DFT results

## BaPbZr2O6 (P4/mmm)
B3LYP results
computed band gap: 4.94 eV

## GeTiO4 (P-42_1m)
GLLB-SC results
remark: doubtful: the differences between the cells may be largely numerical noise or rounding
electron effective mass: 1.94 electron masses

## PtMoSe3Te (P3m1)
rev-vdW-DF2 results
density: 8.173 g/cm³
mean distance to the nearest neighbour: 2.590 Å
lattice constant a: 3.488 Å
lattice constant c: 12.64 Å
mean distance from the Pt site to its 6 nearest neighbours: 2.555 Å

## Hf3N4 (I-43d)
PET-OMat-S (machine-learned potential) results
formation energy: -1.56 eV per atom